Crystal & Space group & Case & experimental value & Theory & Remark & Result \\
\hline
Mg$_{2}$RhCuO$_{6}$ & R3 & - & - & optPBE-vdW & - & density of states within about 0.2 eV of the Fermi level 0.623 states/eV per atom \\
SrPdH6 & R-3m & on the lattice of SrNiH6 & - & DFT-HSE06 & - & mean distance to the nearest neighbour 1.731 Å; mean distance from the Pd site to its 6 nearest neighbours 1.608 Å \\
Nb$_{3}$Al$_{2}$Mo$_{4}$ & P-3m1 & -4.5% [1-100] uniaxial strain, lateral dimensions fixed & - & DFT-HSE06 & doubtful: the k-mesh, or the interpolation on it, may be too coarse & density of states within about 0.2 eV of the Fermi level 0.412 states/eV per atom \\
Zr$_{2}$V$_{2}$C$_{3}$N & R-3m & - & - & DFT-PBEsol & - & formation energy -0.77 eV per atom \\
plutonium monosulfide & P6$_{3}$/mmc & B4-type starting model & PuS (Fm-3m): formation enthalpy = -105 kcal/mol (298 K) & DFT-r2SCAN & - & formation energy -1.90 eV per atom \\
InGaO3 & P61 & -3% uniaxial strain along [0001] & - & DFT-PBEsol & - & energy relative to the unstrained cell 3.382 meV/atom; uniaxial stress, positive in tension -2.089 GPa \\
TiCo & Pm-3m & -1.2% uniaxial strain along [111] & unstrained TiCo (Pm-3m): band gap = 0 eV (a metal, no gap) & DFT-HSE06 & - & calculated band gap 0.00 eV \\
Sr2LaNbO6 & C2/m & - & - & evGW+BSE & doubtful & binding energy of the lowest direct exciton 1.012 eV; energy of the lowest bright exciton 4.890 eV; refractive index at 589 nm with excitons 2.045 \\
ZnCuHf$_{2}$O$_{6}$ & R3 & - & - & DFT-PBEsol & - & density of states within about 0.2 eV of the Fermi level 0.425 states/eV per atom; spin polarisation near the Fermi level -99.96 %; largest spin moment on one atom 0.620 μB \\
Ca$_{2}$MgO$_{3}$ & P-3m1 & - & - & DFT-r2SCAN & - & formation energy -3.09 eV per atom \\
TaV2WTe8 & Imm2 & - & - & rVV10 & - & formation energy -0.16 eV per atom \\
LuPt$_{5}$As & P4/mmm & - & - & DFT-PBEsol & - & formation energy -0.74 eV per atom \\
CaSc$_{2}$SiO$_{6}$ & Cc & in the CaAl$_{2}$SiO$_{6}$ lattice & - & DFT-HSE06 & - & calculated band gap 6.32 eV \\
Ta2TiSi2C5 & P3m1 & at 5 GPa & - & DFT-r2SCAN & - & lattice constant a 3.213 Å; lattice constant c 13.55 Å; density 7.210 g/cm³; mean distance to the nearest neighbour 1.963 Å; shortest distance from Ta to its first shell of neighbours 2.025 Å; longest distance from Ta to its first shell of neighbours 2.076 Å \\
CaCe$_{3}$Se$_{4}$ & Cmmm & - & - & WC & - & density of states within about 0.2 eV of the Fermi level 2.821 states/eV per atom; spin polarisation near the Fermi level 71.55 %; largest spin moment on one atom 0.907 μB \\
BaCaSbBr & R-3m & - & - & DD-r2SCANH & - & calculated band gap 3.13 eV \\
C$_{4}$H$_{16}$B$_{5}$NO$_{11}$ & P1 & - & - & HSE12 & doubtful & hole mass (harmonic mean over directions) 7.095 m_e \\
ZnSb$_{2}$SeSCl$_{2}$ & Cm & in the HgSb$_{2}$SeSCl$_{2}$ lattice & - & r2SCANh & - & calculated band gap 1.02 eV \\
ordered AlP$_{0.5}$As$_{0.25}$Sb$_{0.25}$ & P3m1 & - & - & PET-OMat-S (machine-learned potential) & - & bulk modulus 66 GPa \\
HfCSi2O8 & P3 & - & - & MACE-MPA-0 (machine-learned potential) & - & formation energy -2.47 eV per atom \\
Y$_{2}$SeO$_{6}$ & I-42m & (110) plane strained biaxially by -3%, remaining dimensions unchanged & - & GLLB-SC & - & electron effective mass 0.92 electron masses \\
LiBaAgHfS$_{4}$ & P-42c & - & - & DFT-r2SCAN & - & formation energy -1.60 eV per atom \\
α-Sr$_{2}$VO$_{4}$ & - & (100) plane strained biaxially by -1.5%, remaining dimensions unchanged & - & MACE-MPA-0 (machine-learned potential) & - & energy relative to the unstrained cell 5.343 meV/atom; mean in-plane stress, positive in tension -4.342 GPa \\
Ba$_{2}$TiSnO$_{6}$ & P4/mmm & strained +5.4% in shear between [001] and [110] & - & rigid-ion Morse (force field) & - & energy relative to the unstrained cell 13.69 meV/atom; shear stress 6.071 GPa \\
ReFeGe & P6$_{3}$/mmc & in the MnFeGe lattice & - & MGGAC & - & density of states within about 0.2 eV of the Fermi level 0.825 states/eV per atom; spin polarisation near the Fermi level -50.14 %; largest spin moment on one atom 2.481 μB \\
Rb2TeCl4Br2 & I4/mmm & +0.8% uniaxial strain along [110] & - & DFT-PBEsol & - & hole mass (harmonic mean over directions) 1.224 m_e; energy relative to the unstrained cell -0.042 meV/atom; uniaxial stress, positive in tension 0.116 GPa \\
ZrRuCoGa & P4/nmm & - & - & OFR2 & doubtful & largest spin moment on one atom 0.439 μB \\
Mn$_{3}$FeAl$_{4}$ & P4/mmm & -3% [001] uniaxial strain & - & PBEsol+DMFT & - & calculated band gap 0.00 eV \\
MnFe$_{3}$Co$_{2}$Ni$_{2}$ & Amm2 & at 15 GPa & - & optPBE-vdW & - & density of states within about 0.2 eV of the Fermi level 1.162 states/eV per atom; spin polarisation near the Fermi level 24.23 %; largest spin moment on one atom 2.057 μB \\
Ir$_{4}$Fe & R-3m & - & - & N12 & - & volume 13.6 Å³ per atom \\
ordered Mg$_{0.25}$Zn$_{0.75}$Se & P-43m & - & - & HISS & - & calculated smallest direct gap 3.089 eV; hole mass (harmonic mean over directions) 0.351 m_e; shear modulus (Hill average) 27.03 GPa; Young's modulus (Hill average) 70.94 GPa; elastic constant C11 85.54 GPa; elastic constant C12 51.64 GPa \\
U$_{4}$B$_{3}$C$_{5}$ & Pmm2 & +1.2% [100] uniaxial strain & - & PET-MAD-S 1.6 (machine-learned potential) & - & volume 11.4 Å³ per atom \\